Calculated properties

| Compound | Symmetry | Case | Theory | Remark | Average lattice thermal conductivity at 300 K [W/mK] | c-axis component of the lattice thermal conductivity tensor at 300 K [W/mK] | Average lattice thermal conductivity of the isotopically pure crystal at 300 K [W/mK] | observed |
|---|---|---|---|---|---|---|---|---|
| 8H-SiC | P6_3mc | initial symmetry P63mc, configuration 1 | DFT-PBEsol | doubtful: the k-mesh, or the interpolation on it, may be too coarse | 345.2 | 253.9 | 391.2 | SiC (4H, P63mc): thermal conductivity = 345 W/(m K) (single crystal, along c, 300 K, semi-insulating); SiC (phase not stated): thermal conductivity = 4.9 W/(cm K) (approximate) |